diamond cubic Si (Fd-3m), Bi on Si's site next to interstitial N, in its lowest form at each charge by HSE06 hybrid DFT → E_f(strained) − E_f(unstrained) for q = +2 at E_F = E_VBM, hydrostatic ΔV/V_0 = -1.5% 208 meV, E_f(strained) − E_f(unstrained) for q = +2 at E_F = E_VBM, hydrostatic ΔV/V_0 = +1.5% -202 meV, strain-induced change in formation energy of the defect in charge state +2 with the Fermi level at the valence band maximum, most favourable orientation, (001) biaxial strain of -2% 191 meV, strain-induced change in formation energy of the defect in charge state +2 with the Fermi level at the valence band maximum, most favourable orientation, (001) biaxial strain of +2% -180 meV, formation energy at -1% strain under [110] uniaxial stress relative to the unstrained crystal, charge state +2, energetically most favourable orientation, Fermi level at the valence band maximum 78 meV, formation energy at +1% strain under [110] uniaxial stress relative to the unstrained crystal, charge state +2, energetically most favourable orientation, Fermi level at the valence band maximum -64 meV
monoclinic HfO2 (P21/c), Si on Hf's site next to W on Hf's site, charge +1, spin 1/2, about C1 symmetry, nucleus: W with 7 O at 1.91 to 2.22 Å, part of the defect and with the most spin by HSE06 hybrid DFT (remark: transition-metal guests' couplings missed their lab check; much of the isotropic part may be the PAW potential's error; the PAW potential made test molecules' isotropic parts too large; the orbital term is left out, and may be large; the isotropic part lacks core polarization; in a test radical the isotropic part was over 25% off the all-electron value) → ¹⁸³W hyperfine tensor principal value of smallest magnitude -134 MHz, ¹⁸³W A-tensor principal component with the second-largest absolute value -144 MHz, ¹⁸³W principal hyperfine coupling constant of largest magnitude -245 MHz
ZrO2 in the antipolar Pbca structure, dual-substituted on the cation sublattice with 6.25% Al and 6.25% Ta, clamped to the polar phase's (001) plane at -2% biaxial strain, in its own lowest orientation, one quasi-random Zr28Al2Ta2O64 cell by r2SCAN+rVV10 (remark: not checked against measurements) → energy relative to the polar orthorhombic Pca2_1 film -8.8 meV per formula unit
GaSb (F-43m), interstitial Cu at the Sb core of the 30° Shockley partial, Burgers vector 1/6⟨112⟩, line along ⟨110⟩, glide plane (111), core structure: glide set, with its core atoms paired along the line, one defect per 17.3 Å of line by r2SCAN meta-GGA → nearest-neighbor distance of Cu at the dislocation core, charge state -1 2.48 angstrom, Löwdin charge on Cu at the dislocation core in charge state -1 0.64 e, core-centre distance of the minimum-energy site, charge -1 1.5 angstrom, excess Voronoi cell volume in the defect-free core at its preferred segregation site (charge state -1) 3.4 %
4H-SiC (#186), Rh at an interstitial site (Rh_i), 4H polytype, charge +1, spin 1, about C3v symmetry, nucleus: Si with 4 C at 1.88 to 1.89 Å, 3.78 Å from the atom with the most spin, mean of 3 alike by r2SCAN on HSE06 geometries (remark: the ground state is unsure; the isotropic part lacks core polarization) → ²⁹Si isotropic hf coupling (A_xx + A_yy + A_zz)/3 -13.0 MHz, anisotropic HF interaction constant b for ²⁹Si (defined by A∥ = a + 2b) -1.17 MHz
rutile GeO2, clean (110) surface, ordered monolayer of C6H6O (R-OH → RO* + H*, R = phenyl, H* on a surface anion) by r2SCAN+rVV10 on rev-vdW-DF2 geometries (remark: not checked against measurements; sensitive to the slab's thickness; a small difference, which magnifies errors; at one density or more, protons moved, so the layer isn't quite the equation's product) → energy change per molecule added on taking the packing density from 3.74 to 4.20 per nm² (negative if energy is released) -1.1 eV
extra oxygen atom in an interstitial position near the boundary between HfO2 (amorphous) and WS2 (monolayer), 3.7 Å into the amorphous HfO2 from interface 2, bonded to 2 Hf at charge 0, bonded to 4 Hf at charge -2 by TASK (remark: one site in one model; shallow levels aren't counted; includes a wider rearrangement of the stack; the defect moves or rebonds away from this site; its depth differs with its charge) → q_stable at E_F = E_V(monolayer WS2) 0.00 e, most stable charge state for E_F at the CBM of single-layer WS2 -2 e
near-interface hydrogen interstitial in SiO2/Si(001) model 2, 7.0 Å into the Si from interface 2, bonded to 2 Si at charge +1, bonded to 1 Si at charge -1, Fermi level at the VBM of Si, against H2 molecules by HSE06 hybrid DFT (remark: one site in one model; not checked against measurements) → ΔE_f, charge state +1 0.84 eV, ΔE_f, charge state 0 1.69 eV
wurtzite BeO, Be-site B (B_Be), net spin 1 μB at charge 0 and 0 μB at charge -1 by HSE06 + one-dimensional multiphonon theory (remark: one charge is never the lowest (negative U); such values missed their lab check badly, and real capture can be far faster) → direct multiphonon electron capture cross-section at 300 K, charge state 0 7.2e-15 cm², direct multiphonon electron capture cross-section at 150 K, charge state 0 1e-14 cm², direct multiphonon electron capture cross-section at 450 K, charge state 0 5.9e-15 cm², C_n (300 K, direct multiphonon capture, defect charge q = 0 before capture) 1.1e-07 cm³/s, apparent activation energy for thermally activated electron capture, from σ_n(T) near 300 K, capture at charge 0 -0.01 eV
hydrogen transfer to the surface (SiHCl3* → SiCl3* + H*) on Si-terminated C54-TiSi2(111) with an initial Cl adatom density of 10.3 nm⁻², 1.36 nm² cell by RPBE//rev-vdW-DF2 (remark: the layer has a lower arrangement that the search missed; the barrier may be too high, as the path starts above the reactants' lowest state; the surface itself rearranges; counts from the reactant's rearranged layer; the top may be too high, as its layer is in a higher form than the reactant's; may include a further rebuilding of the surface; a lower path, on which other bonds change too, may exist) → transition-state energy referenced to the vapour-phase reactant 2.04 eV
adlayer of acac on Al/Cu-terminated θ-CuAl2(101), 1.88 nm² cell, acac: acetylacetonate by r2SCAN+rVV10//rev-vdW-DF2 (remark: not checked against measurements) → adsorbate formation energy, averaged over all adsorbates at 0.5/nm², with respect to CH4(g), H2O(g) and H2(g) 3.88 eV, adsorbate formation energy, averaged over all adsorbates at 1.1/nm², with respect to CH4(g), H2O(g) and H2(g) 3.92 eV, adsorbate formation energy, averaged over all adsorbates at 1.6/nm², with respect to CH4(g), H2O(g) and H2(g) 3.97 eV, adsorbate formation energy, averaged over all adsorbates at 2.1/nm², with respect to CH4(g), H2O(g) and H2(g) 4.03 eV, adsorbate formation energy, averaged over all adsorbates at 3.2/nm², with respect to CH4(g), H2O(g) and H2(g) 4.19 eV
fivefold site of FeF3(01-12), reaction Fe* + F* + SiCl4(g) → FeCl* + SiFCl3(g) at a top Fe atom (originally bonded to 5 F), 1.33 nm² cell by HSE06-D3(BJ)//r2SCAN+rVV10 (remark: not checked against measurements; a state may be metastable) → reaction energy of the ligand's uptake -0.43 eV
rutile TiO2, Ti-site Y (Y_Ti), charge 0, spin 1/2, about C1 symmetry, nucleus: O with 3 Ti at 1.92 to 2.05 Å, 2.75 Å from the atom with the most spin by HSE06 hybrid DFT → a_iso(¹⁷O) -5.06 MHz, ¹⁷O dipolar hyperfine coupling T (A∥ = a_iso + 2T) -4.47 MHz, Voronoi spin population of the atom 0.024 electrons, local s-channel spin population (PAW-sphere projection) 0.001 electrons, PAW-sphere p spin population of the atom 0.022 electrons
gallium nitride GaN, Zn–Cd complex (Zn_Ga–Cd_Ga), charge 0, spin 1, about C1 symmetry, nucleus: Ga with 4 N at 1.93 to 1.95 Å, 4.8 Å from the atom with the most spin by HSE06 hybrid DFT → C_Q(⁶⁹Ga) 14.4 MHz, electric field gradient asymmetry parameter 0.21, Voronoi spin population of the atom -0.006 electrons, local s-channel spin population (PAW-sphere projection) -0.005 electrons, PAW-sphere p spin population of the atom -0.007 electrons, N_d↑ − N_d↓ in the atom's PAW sphere 0.008 electrons
bare Rh(111), ordered monolayer of the carboxylic acid C8H8O2 (R-COOH → RCOO* + ½ H2, R = benzyl) by r2SCAN+rVV10 on rev-vdW-DF2 geometries (remark: not checked against measurements; a small difference, which magnifies errors) → energy change per molecule added on taking the packing density from 3.22 to 4.02 per nm² (negative if energy is released) -1.7 eV, energy change per molecule added on taking the packing density from 4.02 to 4.60 per nm² (negative if energy is released) 0.1 eV
hydroxyl-bearing (111) face of In2O3 (bixbyite structure) with 3.4 OH per nm² in bridging sites, band of the O-H stretch of hydrogen-bonded OH bonded to three In (one mode per cell) at the reacting site after the step O-H* + HfCl4 → O-HfCl3* + HCl, 1.8 nm² cell by r2SCAN+rVV10 (remark: such values missed their lab check in r2SCAN+rVV10; the product may have lower forms) → vibrational frequency in the harmonic approximation 3561 cm-1, harmonic vibrational frequency upon H-to-D isotopic substitution 2594 cm-1
orthorhombic Zr-Al compound ZrAl (#63), antisite disorder, long-range order parameter 0.00, where 1 is ordered and 0 random by GGA-PBEsol (remark: the lattice partly rebuilt itself on relaxing; a cell changed shape, which a film might not allow) → DOS at E_F 0.74 states/(eV atom), E − E_perfect per atom 0.191 eV per atom
the reaction Sc(Me-amd)Cp2* → ScCp2* + Me-amd* on Al/Sc-terminated Al3Sc(111) precovered with 10.3 Sc per nm², 2.03 nm² cell, Me-amd: N,N'-dimethylacetamidinate by harmonic transition-state theory on RPBE//rev-vdW-DF2 (remark: the barrier may be far too high, as the path may not begin at the reactant's lowest pose; may be too fast, as any rise to the separated fragments isn't counted) → reactive sticking coefficient at 300 °C (log10) -7.2
splitting of chemisorbed Al(CH3)F into adsorbed Al(CH3) and a fluorine adatom on Al-terminated Ni2Al3(10-11) by harmonic transition-state theory on RPBE//rev-vdW-DF2 → log10(k_1/s⁻¹), forward step, T = 200 °C 9.9, log10(k_1/s⁻¹), forward step, T = 300 °C 10.4, log10(k_1/s⁻¹), forward step, T = 400 °C 10.9, log10 of the reverse rate constant in s⁻¹ at 300 °C, per site at unit coverages 7.1
interstitial nitrogen near the interface of SiO2 on Si3N4, 1.7 Å into the amorphous SiO2 from interface 1, bonded to 3 Si at charge +1, bonded to 2 Si at charge -3, Fermi level at the VBM of amorphous Si3N4, against N2 molecules by r2SCAN meta-GGA (remark: one site in one model; a lower electronic state wasn't relaxed; includes a wider rearrangement of the stack; the defect moves or rebonds away from this site; not converged with the cell's size; not checked against measurements) → ΔE_f, charge state +1 4.39 eV
monoclinic Ga2O3, Ga-site Hg (Hg_Ga), charge 0, spin 1/2, on the Ga site with 6 O at a mean 2.00 Å, about C1 symmetry, nucleus: O with 2 Ga at 1.82 Å and 1 Hg at 2.10 Å, 2.1 Å from the atom with the most spin by PBEsol on HSE06 geometries → a_iso(¹⁷O) -57.3 MHz, ¹⁷O dipolar hyperfine coupling T (A∥ = a_iso + 2T) -21.0 MHz, ¹⁷O quadrupolar coupling constant C_Q 8.06 MHz, Voronoi spin population of the atom 0.132 electrons
gas-phase reaction GaCl2(OAc) → GaCl2 + OAc by a collision-limit estimate on CCSD(T)//PBE0-D3(BJ) (remark: not checked against measurements; the program warned about an electronic state) → log₁₀ of the upper-bound high-pressure-limit rate coefficient in s⁻¹ at 200 °C -30.9, log₁₀ of the upper-bound high-pressure-limit rate coefficient in s⁻¹ at 300 °C -22.1, log₁₀ of the upper-bound high-pressure-limit rate coefficient in s⁻¹ at 400 °C -15.9
Pca2₁ HfO2 with Y on 12.5% and Mo on 6.25% of the cation sites, stress-free, one quasi-random Hf26Y4Mo2O64 cell, single domain, axis 1 the long one and 3 along the polarization as counted from fluorite by DFT-LDA (remark: not checked against measurements) → stiffness tensor element c11 358 GPa, stiffness tensor element c22 373 GPa, stiffness tensor element c33 368 GPa, stiffness tensor element c23 127 GPa, stiffness tensor element c13 115 GPa, stiffness tensor element c12 142 GPa
the reaction PtF6* → PtF5* + F* on Pt(111) by harmonic transition-state theory on r2SCAN+rVV10//rev-vdW-DF2 (remark: the same calculation in rev-vdW-DF2 missed its lab check on barriers) → log10(k_1/s⁻¹), forward step, T = 200 °C 3.4, log10(k_1/s⁻¹), forward step, T = 300 °C 5.1, log10(k_1/s⁻¹), forward step, T = 400 °C 6.4, log10 of the reverse rate constant in s⁻¹ at 300 °C, per site at unit coverages 1.3, reactive sticking coefficient at 300 °C (log10) 0.0